DFT results

Calculations on Sc substituting for Al paired with O substituting for N at the 180° domain wall on (21-30) in wurtzite AlN (IDB*, kink density 1 per 2.5 cells, wall displacement via kink migration, defect charge state q = +1, located at (0.333, 0.667, 0) and (-0.333, 0.333, 0) in the non-polar reference (parent) cell, wall coverage one per 123 Å²) with r²SCAN+rVV10 yield a distance from O to its nearest bonded neighbor in the preferred domain of 1.90 angstrom and a QB(O), lower-energy domain of -1.72 e.